one NH3 molecule on freestanding h-BN monolayer with a 13-atom hole formed by removing the three rings about one B, its 9 dangling-bond rim atoms each capped by one H was studied in r²SCAN+rVV10, where its ZPE correction to the energy of the transition state for passing through, relative to the free gas equals 0.035 eV.